Task: estimate the rev-vdW-DF2 result for AlF2 on Al/Co-terminated CoAl(110).
Answer: net Bader charge on the adsorbate 0.16 e, work function change on adsorption (one adsorbate per 0.91 nm²) 0.66 eV and highest harmonic wavenumber of the adsorbate 819 cm-1